Simulation summary

We ran LDA on a two-dimensional structure of PS₂Ti₂ (R3̄m) (layer count 1) and found that its electronic density of states near the Fermi level (within about 0.2 eV) is 0.474 states/eV per atom. We ran GGA-PBEsol on the (110) surface of Mn2PtPd (Pmmm) (6.6 Å film) (remark: not the ground state) and found that its electronic density of states near the Fermi level (within about 0.2 eV) is 0.523 states/eV per atom and its near-EF spin polarization is -28.89 %. When the (10-10) surface of PdNiSn2 (P-3m1) (3.5 Å film) is calculated with AM05, the electronic density of states near the Fermi level (within about 0.2 eV) is 0.704 states/eV per atom. We ran LDA on Ta (Im-3m) and found that its electronic density of states near the Fermi level (within about 0.2 eV) is 1.386 states/eV per atom and its Fermi-surface average of vF is 5.894 10⁵ m/s.